Simulation summary

Within HSE03, a neutral vacancy on the Te sublattice (next to 1 Cd, 2 Mg and 1 Zn) in ZnCd$_2$Mg$_2$Te$_5$ [Cm, no. 8] (calculated in a cell of 30 atoms) is found to have a calculated widest gap near the Fermi level of 2.201 eV and a calculated gap between filled and empty levels of 2.201 eV. A P-on-Te substitution (site 1 of 4) in WSTe [P3m1, no. 156] (1/12 substitution) was studied in r²SCAN+D3(BJ), where its lattice constant a equals 3.322 Å, its lattice constant c equals 26.45 Å, its mean distance from the doped site to its 3 nearest neighbours equals 2.415 Å and its change in volume per atom equals -1.631 %.